Relaxed structures from a DFT study of an As vacancy near the interface of pseudomorphic In0.5Al0.5As on In0.5Ga0.5As(001)

They can include metastable forms and reference structures, such as a clean host or a free molecule. Learned potentials proposed many of the starting structures, and made any amorphous part.

A periodic cell (Al24As95Ga24In48, charge -3), relaxed in r2SCAN:
191
Lattice="11.8138 0 0 0 11.8138 0 0 0 35.1779" pbc="T T T"
As 4.314 1.446 0.683
As 10.227 1.443 0.683
As 1.612 4.396 0.683
As 7.515 4.41 0.681
As 4.32 7.35 0.683
As 10.225 7.354 0.684
As 1.606 10.316 0.681
As 7.516 10.312 0.683
Ga 2.963 2.929 2.146
Ga 8.869 2.931 2.137
In 0.011 5.878 2.142
Ga 2.963 8.839 2.137
Ga 8.869 8.837 2.142
In 5.915 11.789 2.144
In 5.917 5.883 2.15
In 0.009 11.789 2.15
As 1.593 1.467 3.626
As 7.5 1.468 3.62
As 4.315 4.412 3.627
As 10.22 4.412 3.622
As 1.594 7.373 3.619
As 7.501 7.375 3.624
As 4.313 10.32 3.623
As 10.22 10.319 3.626
In -0.001 2.944 5.097
In 5.908 2.942 5.098
Ga 2.953 5.9 5.082
Ga 8.86 5.899 5.081
In 0.001 8.848 5.095
In 5.906 8.851 5.097
Ga 2.953 11.806 5.082
Ga 8.859 11.807 5.082
As 4.303 1.471 6.563
As 10.21 1.471 6.563
As 1.585 4.439 6.562
As 7.492 4.439 6.561
As 4.303 7.379 6.563
As 10.211 7.377 6.562
As 1.585 10.346 6.56
As 7.491 10.346 6.562
In 5.897 0.005 8.045
In 11.805 0.005 8.044
Ga 2.943 2.961 8.026
Ga 8.849 2.961 8.025
In 5.898 5.911 8.044
In 11.804 5.912 8.045
Ga 2.943 8.869 8.024
Ga 8.851 8.867 8.025
As 1.575 1.502 9.502
As 7.482 1.503 9.5
As 4.294 4.438 9.503
As 10.199 4.438 9.501
As 1.575 7.412 9.498
As 7.482 7.409 9.501
As 4.294 10.344 9.502
As 10.202 10.344 9.502
Ga 2.935 0.023 10.971
Ga 8.841 0.023 10.968
In 5.888 2.973 10.992
In 11.793 2.975 10.992
Ga 2.933 5.933 10.967
Ga 8.841 5.929 10.971
In 5.888 8.881 10.992
In 11.796 8.881 10.993
As 4.285 1.497 12.443
As 10.192 1.496 12.441
As 1.561 4.482 12.435
As 7.474 4.471 12.442
As 4.285 7.405 12.441
As 10.194 7.402 12.442
As 1.568 10.379 12.443
As 7.474 10.38 12.438
In 5.881 0.034 13.941
In 11.788 0.037 13.94
Ga 2.918 2.999 13.902
Ga 8.833 2.989 13.917
In 5.877 5.941 13.939
In 11.785 5.945 13.948
Ga 2.927 8.898 13.918
Ga 8.834 8.899 13.909
As 7.465 1.535 15.384
As 1.555 1.551 15.372
As 4.266 4.464 15.375
As 10.185 4.457 15.386
As 1.559 7.446 15.389
As 7.468 7.442 15.373
As 4.277 10.372 15.386
As 10.187 10.366 15.379
Ga 2.914 0.073 16.847
Ga 8.834 0.051 16.855
In 5.858 3.005 16.882
In 11.778 3.002 16.903
Ga 2.911 5.952 16.865
Ga 8.82 5.958 16.854
In 5.873 8.902 16.884
In 11.785 8.923 16.9
As 4.261 1.527 18.334
As 10.177 1.511 18.336
As 1.56 4.492 18.34
As 7.437 4.509 18.31
As 4.267 7.425 18.322
As 10.191 7.412 18.312
As 7.466 10.406 18.311
As 1.541 10.467 18.316
Al 2.904 8.964 19.744
In 5.87 0.06 19.825
Al 2.897 3.001 19.841
Al 8.8 3.023 19.773
Al 8.834 8.915 19.768
In 11.796 0.113 19.906
In 11.765 5.946 19.862
In 5.839 5.95 19.858
As 10.131 4.451 21.24
As 1.546 7.543 21.189
As 7.481 7.458 21.224
As 7.455 1.56 21.259
As 4.208 4.499 21.314
As 4.258 10.392 21.25
As 10.179 10.365 21.25
As 1.512 1.648 21.379
Al 8.834 0.049 22.707
Al 2.89 0.065 22.729
Al 8.875 6.01 22.725
Al 2.84 6.099 22.736
In 5.926 8.952 22.722
In 5.84 3.017 22.78
In 11.692 8.826 22.808
In 11.778 3.263 22.997
As 4.377 7.44 24.136
As 4.229 1.527 24.232
As 10.186 1.474 24.156
As 7.538 4.446 24.161
As 1.596 10.323 24.165
As 7.531 10.384 24.178
As 10.341 7.182 24.298
In 1.459 4.92 24.695
Al 8.922 8.771 25.522
In 5.888 0.018 25.633
In 11.804 0.001 25.614
In 5.911 5.889 25.619
Al 2.944 8.789 25.632
Al 8.93 2.987 25.672
Al 2.887 2.971 25.829
As 10.421 4.559 26.846
As 1.574 7.083 26.8
As 7.555 1.443 27.088
As 7.55 7.354 27.068
As 4.313 10.291 27.082
As 10.24 10.251 27.054
As 1.587 1.381 27.197
As 4.428 4.367 27.179
In 0.078 8.637 28.331
In 11.738 2.994 28.447
Al 8.971 5.794 28.405
Al 2.972 5.895 28.456
In 5.937 8.809 28.513
Al 8.904 11.747 28.508
In 6.012 2.895 28.607
Al 2.957 11.712 28.574
As 10.241 7.321 29.946
As 4.324 1.417 30.014
As 10.238 1.433 29.989
As 1.625 4.39 29.958
As 7.612 4.41 30.018
As 4.324 7.335 29.995
As 1.589 10.176 29.956
As 7.534 10.296 30
Al 2.96 2.92 31.424
In 0.028 5.86 31.409
In 5.944 5.857 31.422
Al 2.972 8.794 31.449
Al 8.903 8.802 31.412
In 0.03 11.731 31.387
Al 8.907 2.902 31.461
In 5.931 11.766 31.459
As 1.613 1.419 32.9
As 7.528 1.442 32.941
As 4.322 4.391 32.918
As 10.251 4.393 32.937
As 1.613 7.331 32.936
As 7.537 7.348 32.917
As 4.317 10.288 32.934
As 10.23 10.294 32.915
In 0.029 2.902 34.373
In 5.918 2.922 34.382
Al 2.972 5.865 34.379
Al 8.883 5.872 34.373
In 0.016 8.824 34.376
In 5.931 8.818 34.377
Al 2.967 11.78 34.372
Al 8.882 11.773 34.376

A periodic cell (Al24As95Ga24In48, charge -1), relaxed in r2SCAN:
191
Lattice="11.8138 0 0 0 11.8138 0 0 0 35.1779" pbc="T T T"
As 4.301 1.451 0.667
As 10.206 1.452 0.672
As 1.592 4.415 0.66
As 7.501 4.423 0.673
As 4.304 7.361 0.673
As 10.209 7.361 0.666
As 1.594 10.329 0.674
As 7.502 10.328 0.664
Ga 2.946 2.938 2.133
Ga 8.856 2.942 2.138
In 0.001 5.894 2.14
Ga 2.951 8.849 2.139
Ga 8.857 8.848 2.134
In 5.905 11.801 2.144
In 11.81 11.803 2.149
In 5.905 5.896 2.151
As 1.589 1.475 3.618
As 7.495 1.474 3.617
As 4.306 4.415 3.614
As 10.217 4.418 3.615
As 1.588 7.381 3.616
As 7.497 7.383 3.618
As 4.309 10.325 3.617
As 10.214 10.323 3.617
In 5.904 2.951 5.097
In 11.812 2.952 5.097
Ga 2.951 5.902 5.08
Ga 8.859 5.904 5.081
In 5.905 8.858 5.098
In 11.812 8.857 5.097
Ga 2.951 11.811 5.082
Ga 8.857 11.81 5.081
As 4.308 1.471 6.564
As 10.216 1.47 6.562
As 1.59 4.439 6.563
As 7.497 4.439 6.563
As 4.308 7.376 6.561
As 10.215 7.377 6.563
As 1.59 10.346 6.563
As 7.497 10.346 6.563
In 5.906 0.005 8.047
In 11.812 0.007 8.048
Ga 2.951 2.96 8.03
Ga 8.86 2.959 8.029
In 5.905 5.913 8.047
In 11.812 5.911 8.047
Ga 2.952 8.866 8.027
Ga 8.858 8.866 8.029
As 1.59 1.496 9.511
As 7.498 1.494 9.508
As 4.307 4.433 9.51
As 10.218 4.429 9.511
As 1.59 7.402 9.507
As 7.497 7.402 9.509
As 4.31 10.337 9.509
As 10.215 10.339 9.509
Ga 2.953 0.014 10.975
Ga 8.859 0.014 10.978
In 0.004 2.969 11.004
In 5.907 2.967 10.992
Ga 2.949 5.924 10.978
Ga 8.858 5.92 10.975
In 5.908 8.876 10.999
In 11.812 8.874 10.994
As 4.313 1.485 12.452
As 10.216 1.484 12.457
As 1.591 4.466 12.465
As 7.497 4.456 12.452
As 4.309 7.394 12.456
As 10.216 7.393 12.452
As 1.59 10.364 12.451
As 7.499 10.366 12.46
In 0 0.018 13.945
In 5.907 0.026 13.949
Ga 2.965 2.982 13.921
Ga 8.859 2.977 13.924
In 5.904 5.925 13.942
Ga 2.949 8.885 13.922
Ga 8.862 8.88 13.926
In 11.801 5.932 13.956
As 1.587 1.53 15.382
As 7.501 1.518 15.404
As 4.332 4.432 15.412
As 10.198 4.449 15.411
As 1.592 7.421 15.401
As 7.499 7.411 15.396
As 10.224 10.345 15.406
As 4.302 10.361 15.4
Ga 8.869 0.035 16.864
Ga 2.949 0.064 16.852
In 0.001 2.992 16.89
In 5.946 2.992 16.933
Ga 2.948 5.919 16.855
Ga 8.833 5.929 16.895
In 0.005 8.885 16.911
In 5.903 8.883 16.872
As 10.21 1.522 18.345
As 1.589 4.476 18.348
As 4.309 7.385 18.316
As 10.225 7.371 18.349
As 1.585 10.437 18.327
As 7.498 10.377 18.315
As 4.3 1.527 18.354
As 7.516 4.473 18.441
Al 2.958 8.92 19.719
In 5.916 0.048 19.802
Al 2.93 3.001 19.842
Al 8.847 8.873 19.761
In 11.812 0.093 19.853
Al 8.96 3.013 19.909
In 5.819 5.915 19.899
In 11.777 5.879 19.886
As 7.54 7.371 21.241
As 1.555 7.526 21.168
As 4.343 10.312 21.213
As 10.164 10.39 21.209
As 1.602 1.55 21.335
As 7.482 1.552 21.268
As 4.126 4.518 21.412
As 10.437 4.306 21.497
Al 2.966 11.778 22.648
Al 8.852 0.052 22.698
In 5.852 3.019 22.741
Al 8.935 5.883 22.686
In 5.956 8.865 22.703
In 11.745 8.927 22.686
Al 2.709 6.139 22.841
In 0.488 2.971 23.354
As 4.296 1.423 24.132
As 10.228 1.475 24.154
As 7.525 4.446 24.159
As 10.273 7.337 24.158
As 4.324 7.447 24.166
As 1.595 10.348 24.153
As 7.547 10.345 24.154
In 0.63 5.889 24.895
Al 2.682 2.738 25.471
In 5.94 0.003 25.626
Al 8.941 2.99 25.615
In 5.846 5.857 25.596
Al 8.87 8.795 25.593
Al 2.972 8.896 25.635
In 11.738 11.748 25.631
As 10.453 4.562 26.798
As 4.124 4.322 26.896
As 1.6 7.328 26.969
As 7.487 7.331 27.043
As 1.529 1.366 27.137
As 7.532 1.512 27.058
As 4.34 10.343 27.093
As 10.166 10.263 27.097
In 5.818 2.94 28.439
In 11.75 2.999 28.445
Al 8.961 5.839 28.371
Al 2.924 5.86 28.442
In 5.919 8.815 28.531
In 11.807 8.759 28.479
Al 8.841 11.804 28.517
Al 2.951 11.76 28.556
As 7.515 4.409 29.867
As 4.292 7.314 29.95
As 4.293 1.456 29.991
As 10.213 1.467 29.959
As 1.59 4.404 29.959
As 10.195 7.316 29.963
As 1.584 10.26 29.974
As 7.503 10.321 29.993
Al 2.94 2.944 31.432
Al 8.83 2.933 31.389
In 5.94 5.87 31.396
In 11.813 5.871 31.437
Al 2.95 8.8 31.427
Al 8.866 8.826 31.422
In 0 11.789 31.417
In 5.9 11.795 31.455
As 1.594 1.458 32.904
As 7.504 1.471 32.909
As 4.319 4.412 32.895
As 10.187 4.395 32.893
As 1.593 7.354 32.919
As 7.505 7.363 32.902
As 4.291 10.298 32.904
As 10.211 10.312 32.9
In 5.9 2.939 34.384
In 11.796 2.931 34.37
Al 2.961 5.883 34.366
Al 8.856 5.885 34.363
In 5.903 8.837 34.377
In 11.812 8.845 34.381
Al 2.946 11.791 34.364
Al 8.859 11.796 34.361

A periodic cell (Al24As95Ga24In48, charge -1), relaxed in r2SCAN:
191
Lattice="11.8138 0 0 0 11.8138 0 0 0 35.1779" pbc="T T T"
As 4.286 1.442 0.693
As 10.199 1.444 0.685
As 1.58 4.403 0.688
As 7.489 4.412 0.69
As 4.29 7.348 0.685
As 10.197 7.346 0.694
As 1.583 10.319 0.69
As 7.49 10.316 0.691
Ga 2.939 2.932 2.155
Ga 8.85 2.934 2.15
In 5.896 5.89 2.163
In 11.805 5.884 2.163
Ga 2.943 8.84 2.15
Ga 8.849 8.84 2.154
In 5.896 11.795 2.163
In 11.803 11.797 2.162
As 1.581 1.467 3.631
As 7.491 1.468 3.627
As 4.301 4.41 3.627
As 10.208 4.408 3.628
As 1.584 7.373 3.627
As 7.489 7.374 3.629
As 4.301 10.315 3.627
As 10.209 10.317 3.627
In 5.903 2.948 5.104
In 11.809 2.947 5.107
Ga 2.949 5.899 5.088
Ga 8.855 5.899 5.087
In 5.902 8.854 5.105
In 11.81 8.855 5.103
Ga 2.948 11.805 5.088
Ga 8.856 11.806 5.088
As 4.308 1.466 6.562
As 10.214 1.466 6.566
As 1.589 4.435 6.565
As 7.497 4.436 6.566
As 4.308 7.374 6.565
As 10.214 7.374 6.562
As 1.589 10.343 6.566
As 7.496 10.342 6.565
In 0.003 0.008 8.048
In 5.908 0.006 8.044
Ga 2.955 2.958 8.026
Ga 8.863 2.958 8.028
In 0.001 5.914 8.043
In 5.91 5.914 8.046
Ga 2.955 8.866 8.027
Ga 8.861 8.864 8.026
As 1.597 1.498 9.506
As 7.501 1.494 9.501
As 4.314 4.431 9.5
As 10.222 4.433 9.503
As 1.594 7.403 9.499
As 7.503 7.402 9.505
As 4.314 10.339 9.503
As 10.22 10.337 9.501
Ga 2.962 0.018 10.969
Ga 8.867 0.017 10.962
In 0.013 2.979 10.99
In 5.915 2.971 10.984
Ga 2.96 5.925 10.96
Ga 8.869 5.924 10.968
In 0.008 8.878 10.984
In 5.915 8.88 10.988
As 4.322 1.492 12.442
As 10.227 1.49 12.431
As 1.607 4.472 12.445
As 7.508 4.459 12.439
As 4.315 7.394 12.435
As 10.23 7.396 12.442
As 1.6 10.367 12.44
As 7.509 10.371 12.441
In 0.011 0.033 13.92
In 5.923 0.034 13.93
Ga 2.973 2.991 13.907
Ga 8.878 2.98 13.899
In 0.021 5.947 13.938
In 5.913 5.933 13.919
Ga 2.964 8.885 13.902
Ga 8.876 8.891 13.903
As 1.601 1.534 15.363
As 7.525 1.521 15.379
As 10.241 4.445 15.37
As 4.336 4.452 15.391
As 1.607 7.443 15.399
As 7.509 7.424 15.362
As 4.322 10.356 15.367
As 10.232 10.366 15.376
Ga 2.966 0.051 16.81
Ga 8.879 5.943 16.817
Ga 8.883 0.039 16.853
In 0.017 2.989 16.879
In 5.956 3.001 16.881
Ga 2.968 5.942 16.851
In 0.027 8.94 16.889
In 5.928 8.899 16.854
As 4.349 1.481 18.281
As 10.237 1.501 18.34
As 1.61 4.479 18.323
As 7.581 4.471 18.33
As 4.335 7.423 18.311
As 10.201 7.442 18.278
As 7.516 10.387 18.315
As 1.594 10.482 18.33
Al 2.993 2.946 19.735
Al 2.974 8.97 19.716
In 5.934 0.041 19.816
Al 8.931 2.989 19.844
In 5.976 5.962 19.772
In 11.762 5.959 19.756
Al 8.874 8.916 19.786
In 0.012 0.114 19.918
As 4.372 4.43 21.146
As 1.571 7.522 21.099
As 7.523 1.517 21.278
As 1.625 1.649 21.342
As 10.328 4.428 21.328
As 7.55 7.426 21.265
As 4.309 10.382 21.257
As 10.216 10.361 21.287
Al 2.788 5.843 22.414
Al 2.933 0.056 22.713
In 5.887 2.985 22.738
In 0.79 3.843 22.746
Al 8.931 5.923 22.711
In 5.856 8.824 22.718
In 11.793 8.826 22.746
Al 8.925 0.084 22.774
As 10.39 1.686 23.983
As 4.163 7.246 24.051
As 4.196 1.577 24.218
As 7.531 4.44 24.159
As 7.517 10.311 24.152
As 1.585 10.357 24.158
As 10.39 7.187 24.258
In 11.707 0.051 25.526
In 0.344 5.311 25.537
Al 8.912 2.878 25.55
In 5.842 5.872 25.558
Al 2.902 8.781 25.553
Al 8.905 8.761 25.586
In 5.861 11.8 25.609
Al 2.727 2.967 25.764
As 7.502 1.448 27.044
As 1.568 7.247 26.985
As 7.469 7.337 27.04
As 4.265 10.262 27.035
As 10.199 10.298 27.038
As 4.259 4.403 27.077
As 10.186 4.369 27.074
As 1.507 1.372 27.155
In 11.789 8.76 28.449
In 5.885 2.896 28.514
Al 2.935 5.896 28.535
Al 8.833 5.857 28.498
In 5.889 8.822 28.516
Al 2.924 11.718 28.536
Al 8.832 11.759 28.503
In 11.735 2.901 28.582
As 4.276 1.415 29.985
As 10.159 1.396 30.03
As 1.577 4.397 29.995
As 7.48 4.39 29.99
As 4.296 7.346 30.011
As 10.181 7.335 29.978
As 1.563 10.236 29.982
As 7.484 10.301 29.995
Al 2.929 2.912 31.442
Al 8.842 8.819 31.444
Al 8.824 2.909 31.459
In 5.891 5.861 31.469
In 11.788 5.871 31.456
Al 2.932 8.809 31.464
In 11.797 11.74 31.454
In 5.885 11.777 31.465
As 1.579 1.434 32.918
As 7.478 1.446 32.944
As 4.28 4.382 32.931
As 10.186 4.388 32.928
As 1.576 7.345 32.94
As 7.492 7.354 32.931
As 4.282 10.296 32.934
As 10.188 10.284 32.938
In 5.884 2.925 34.411
In 11.798 2.918 34.391
Al 2.934 5.869 34.39
Al 8.845 5.877 34.389
In 5.892 8.83 34.402
In 11.797 8.826 34.41
Al 2.936 11.784 34.388
Al 8.844 11.781 34.39

A periodic cell (Al24As95Ga24In48, net moment 1 μB), relaxed in r2SCAN:
191
Lattice="11.8138 0 0 0 11.8138 0 0 0 35.1779" pbc="T T T"
As 4.307 1.444 0.689
As 10.218 1.443 0.689
As 1.607 4.406 0.682
As 7.51 4.416 0.69
As 10.215 7.35 0.692
As 4.312 7.35 0.688
As 1.603 10.323 0.69
As 7.51 10.319 0.686
Ga 2.957 2.933 2.154
Ga 8.865 2.934 2.152
In 0.008 5.881 2.158
In 5.912 5.887 2.166
Ga 2.958 8.841 2.151
Ga 8.864 8.841 2.154
In 0.005 11.793 2.166
In 5.911 11.793 2.161
As 1.593 1.47 3.628
As 7.5 1.469 3.624
As 4.312 4.411 3.627
As 10.22 4.411 3.626
As 1.593 7.375 3.623
As 7.5 7.377 3.628
As 4.312 10.319 3.626
As 10.218 10.318 3.628
In 0 2.945 5.103
In 5.908 2.944 5.102
Ga 2.953 5.899 5.085
Ga 8.861 5.899 5.085
In 0.001 8.85 5.101
In 5.907 8.852 5.103
Ga 2.953 11.806 5.086
Ga 8.86 11.806 5.086
As 4.307 1.469 6.564
As 10.214 1.468 6.564
As 1.589 4.437 6.562
As 7.496 4.437 6.562
As 4.307 7.376 6.563
As 10.214 7.376 6.563
As 1.589 10.343 6.562
As 7.496 10.344 6.563
In 5.903 0.003 8.039
In 11.81 0.004 8.04
Ga 2.948 2.958 8.023
Ga 8.855 2.958 8.022
In 5.903 5.91 8.04
In 11.81 5.91 8.039
Ga 2.949 8.865 8.021
Ga 8.856 8.865 8.022
As 1.584 1.498 9.502
As 7.492 1.495 9.498
As 4.302 4.435 9.501
As 10.209 4.434 9.499
As 1.585 7.403 9.498
As 7.492 7.402 9.5
As 4.303 10.341 9.5
As 10.21 10.341 9.501
Ga 2.946 0.017 10.959
Ga 8.851 0.017 10.959
In 5.898 2.968 10.975
In 11.804 2.972 10.979
Ga 2.944 5.926 10.959
Ga 8.853 5.923 10.959
In 5.899 8.877 10.977
In 11.807 8.875 10.976
As 4.3 1.492 12.438
As 10.204 1.492 12.437
As 1.576 4.469 12.438
As 7.488 4.459 12.434
As 4.298 7.4 12.437
As 10.208 7.398 12.437
As 1.581 10.367 12.434
As 7.487 10.369 12.437
In 5.896 0.028 13.918
In 11.802 0.026 13.911
Ga 2.937 2.985 13.888
Ga 8.844 2.979 13.896
In 5.895 5.932 13.909
In 11.803 5.943 13.926
Ga 2.941 8.892 13.896
Ga 8.851 8.889 13.892
As 1.576 1.523 15.365
As 7.483 1.52 15.381
As 4.291 4.457 15.366
As 10.202 4.451 15.372
As 1.575 7.446 15.386
As 7.485 7.425 15.364
As 4.293 10.365 15.377
As 10.204 10.363 15.371
Ga 8.85 0.035 16.832
Ga 2.935 0.051 16.827
Ga 2.938 5.95 16.822
Ga 8.844 5.946 16.82
In 5.899 8.899 16.845
In 5.874 2.989 16.852
In 11.79 2.978 16.853
In 11.804 8.928 16.875
As 4.279 1.51 18.326
As 10.199 1.499 18.324
As 1.582 4.475 18.294
As 7.486 4.469 18.297
As 4.29 7.424 18.306
As 10.2 7.417 18.297
As 7.488 10.387 18.307
As 1.559 10.459 18.337
Al 2.942 8.957 19.725
In 5.893 0.041 19.788
Al 2.893 2.984 19.773
Al 8.836 2.983 19.767
In 11.766 5.905 19.76
In 5.917 5.962 19.766
Al 8.854 8.906 19.755
In 11.809 0.126 19.892
As 4.312 4.419 21.234
As 10.18 4.443 21.229
As 7.5 7.445 21.235
As 1.538 7.488 21.163
As 4.269 10.397 21.249
As 10.211 10.351 21.246
As 7.488 1.515 21.252
As 1.54 1.677 21.39
Al 3.219 6.247 22.362
Al 8.869 0.029 22.699
Al 2.913 0.079 22.715
Al 8.882 5.96 22.678
In 5.916 8.936 22.695
In 5.908 2.966 22.777
In 11.758 8.867 22.776
In 0.033 3.306 22.981
As 10.245 1.498 24.138
As 4.236 1.542 24.218
As 7.561 4.438 24.156
As 10.343 7.216 24.224
As 4.339 7.379 24.168
As 7.542 10.341 24.177
As 1.603 10.355 24.159
In 0.349 5.293 25.259
Al 8.885 2.909 25.632
In 5.943 5.853 25.632
Al 2.907 8.819 25.609
Al 8.928 8.776 25.586
In 5.88 11.805 25.634
In 11.796 11.812 25.63
Al 2.873 3.002 25.758
As 1.567 7.18 26.897
As 10.301 4.393 27.004
As 1.588 1.422 27.141
As 7.517 1.438 27.084
As 4.355 4.403 27.126
As 7.532 7.362 27.069
As 4.298 10.271 27.066
As 10.228 10.274 27.067
In 0.034 8.715 28.436
Al 2.955 5.893 28.508
Al 8.928 5.865 28.477
In 5.919 8.82 28.548
Al 8.872 11.756 28.529
In 5.946 2.901 28.585
In 11.789 2.915 28.574
Al 2.96 11.739 28.552
As 4.309 1.419 30.007
As 10.209 1.408 30.019
As 1.616 4.406 29.993
As 7.569 4.411 29.986
As 4.31 7.337 29.999
As 10.236 7.33 29.985
As 1.595 10.23 29.962
As 7.516 10.305 30.007
Al 8.879 8.817 31.447
In 0.018 11.734 31.45
Al 2.959 2.919 31.453
Al 8.878 2.914 31.468
In 0.017 5.866 31.474
In 5.932 5.862 31.454
Al 2.962 8.812 31.461
In 5.917 11.776 31.488
As 1.605 1.433 32.913
As 7.515 1.456 32.941
As 4.32 4.388 32.923
As 10.226 4.388 32.939
As 1.609 7.354 32.942
As 7.52 7.355 32.925
As 4.306 10.292 32.935
As 10.219 10.287 32.933
In 0.014 2.91 34.402
In 5.912 2.926 34.414
Al 2.968 5.873 34.389
Al 8.869 5.877 34.39
In 0.008 8.827 34.415
In 5.917 8.826 34.405
Al 2.959 11.784 34.389
Al 8.87 11.782 34.39

A periodic cell (Al24As95Ga24In48, net moment 1 μB), relaxed in r2SCAN:
191
Lattice="11.8138 0 0 0 11.8138 0 0 0 35.1779" pbc="T T T"
As 4.307 1.444 0.681
As 10.215 1.445 0.686
As 1.603 4.409 0.676
As 7.51 4.42 0.686
As 4.311 7.353 0.686
As 10.214 7.354 0.682
As 1.602 10.325 0.686
As 7.509 10.324 0.679
Ga 8.863 8.844 2.15
Ga 2.956 2.934 2.15
Ga 8.864 2.938 2.151
In 0.005 5.886 2.155
In 5.911 5.89 2.166
Ga 2.957 8.844 2.151
In 0.004 11.797 2.165
In 5.911 11.796 2.16
As 1.592 1.474 3.626
As 7.498 1.473 3.623
As 4.31 4.413 3.624
As 10.219 4.415 3.623
As 1.591 7.378 3.621
As 7.5 7.382 3.625
As 4.311 10.322 3.625
As 10.217 10.32 3.625
In 0 2.949 5.104
In 5.906 2.948 5.104
Ga 2.952 5.902 5.085
Ga 8.86 5.903 5.086
In 0 8.854 5.103
In 5.907 8.856 5.104
Ga 2.953 11.81 5.087
Ga 8.859 11.81 5.086
As 4.306 1.472 6.565
As 10.213 1.472 6.563
As 1.588 4.441 6.563
As 7.495 4.441 6.563
As 4.306 7.378 6.562
As 10.213 7.379 6.564
As 1.587 10.348 6.563
As 7.495 10.348 6.563
In 5.902 0.007 8.043
In 11.809 0.009 8.045
Ga 2.947 2.963 8.027
Ga 8.855 2.962 8.025
In 5.902 5.914 8.044
In 11.809 5.914 8.043
Ga 2.948 8.869 8.024
Ga 8.855 8.869 8.026
As 1.583 1.502 9.506
As 7.491 1.499 9.501
As 4.301 4.439 9.505
As 10.209 4.437 9.503
As 1.584 7.408 9.5
As 7.49 7.407 9.503
As 4.302 10.344 9.503
As 10.208 10.345 9.503
Ga 2.945 0.021 10.964
Ga 8.85 0.021 10.965
In 5.898 2.972 10.981
In 11.805 2.978 10.989
Ga 2.942 5.931 10.965
Ga 8.851 5.927 10.964
In 5.898 8.881 10.986
In 11.805 8.88 10.982
As 4.3 1.495 12.442
As 10.203 1.496 12.443
As 1.577 4.476 12.448
As 7.486 4.464 12.439
As 4.296 7.405 12.444
As 10.206 7.402 12.44
As 1.58 10.372 12.44
As 7.486 10.374 12.445
In 5.894 0.033 13.929
In 11.801 0.032 13.92
Ga 2.942 2.99 13.897
Ga 8.844 2.985 13.905
In 5.892 5.935 13.919
In 11.797 5.949 13.936
Ga 2.938 8.896 13.906
Ga 8.849 8.891 13.901
As 1.576 1.533 15.369
As 7.481 1.528 15.389
As 4.298 4.455 15.381
As 10.195 4.458 15.383
As 1.573 7.446 15.394
As 7.483 7.427 15.373
As 4.288 10.371 15.387
As 10.205 10.364 15.378
Ga 8.85 0.041 16.835
Ga 2.931 0.063 16.837
Ga 2.933 5.945 16.833
Ga 8.831 5.944 16.842
In 5.889 2.998 16.88
In 11.8 2.998 16.86
In 5.89 8.895 16.851
In 11.804 8.93 16.887
As 4.272 1.528 18.34
As 10.203 1.515 18.318
As 1.583 4.479 18.32
As 7.478 4.486 18.348
As 4.285 7.417 18.308
As 10.2 7.412 18.304
As 7.481 10.392 18.302
As 1.565 10.46 18.345
Al 2.936 8.935 19.733
Al 8.842 8.903 19.742
In 5.887 0.048 19.782
Al 2.915 3.009 19.817
Al 8.862 2.995 19.785
In 5.843 5.942 19.823
In 11.783 5.936 19.789
In 11.81 0.138 19.874
As 7.483 1.531 21.243
As 7.493 7.431 21.215
As 1.567 7.483 21.185
As 4.282 10.377 21.235
As 10.188 10.381 21.215
As 10.241 4.427 21.275
As 4.208 4.493 21.329
As 1.55 1.66 21.402
Al 2.902 0.022 22.692
Al 8.852 0.036 22.683
In 5.903 3.032 22.71
Al 8.872 5.95 22.65
Al 2.843 6.063 22.743
In 5.907 8.903 22.688
In 11.763 8.895 22.688
In 0.057 3.231 23.045
As 4.344 1.445 24.139
As 7.559 4.443 24.148
As 10.295 7.297 24.149
As 7.563 10.314 24.144
As 10.21 1.474 24.154
As 4.335 7.409 24.155
As 1.604 10.324 24.156
In 0.358 5.527 25.014
Al 8.903 2.945 25.635
In 5.938 5.898 25.578
Al 2.949 8.82 25.62
Al 8.916 8.789 25.595
In 5.958 11.751 25.639
In 11.781 11.769 25.59
Al 3.201 2.612 25.913
As 10.363 4.481 26.909
As 1.57 7.188 26.884
As 7.531 1.459 27.081
As 4.335 4.406 27.066
As 7.528 7.357 27.068
As 4.313 10.292 27.081
As 10.227 10.272 27.078
As 1.546 1.385 27.153
Al 8.946 5.854 28.442
In 0.029 8.7 28.434
In 11.768 2.99 28.53
Al 2.921 5.874 28.494
In 5.924 8.818 28.548
Al 8.877 11.771 28.528
In 5.938 2.9 28.577
Al 2.964 11.726 28.574
As 4.306 1.424 30.011
As 10.227 1.436 29.988
As 1.612 4.402 29.997
As 7.563 4.419 29.961
As 4.303 7.321 29.972
As 10.226 7.323 29.979
As 1.586 10.222 29.96
As 7.521 10.311 30.001
Al 8.873 2.917 31.446
In 5.931 5.866 31.445
Al 2.963 8.801 31.449
Al 8.88 8.82 31.44
In 0.016 11.749 31.437
Al 2.958 2.92 31.459
In 0.01 5.873 31.474
In 5.921 11.775 31.487
As 1.603 1.435 32.912
As 7.518 1.461 32.931
As 4.321 4.393 32.919
As 10.217 4.388 32.928
As 1.608 7.355 32.937
As 7.517 7.36 32.916
As 4.304 10.287 32.923
As 10.22 10.296 32.92
In 0.006 2.913 34.398
In 5.914 2.929 34.411
Al 2.967 5.875 34.387
Al 8.866 5.879 34.384
In 0.007 8.835 34.408
In 5.916 8.828 34.403
Al 2.959 11.782 34.383
Al 8.871 11.786 34.384
